Calculations on a Pᵢ center in hafnium zirconate (HfZrO₄) [P-1] (ordered phase of the alloy) with DD-RSH-CAM (remark: a lower state may be missing; this method missed its lab check) yield a highest stable charge state of 5 e and a lowest stable charge state q of -3 e.
With r2SCAN+rVV10 with HSE06 band edges, we obtain for a Fᵢ center in indium monoantimonide-I (remark: a lower state may be missing; this method missed its lab check) a highest stable charge state of 0.00 e and a lowest stable charge state q of -1 e.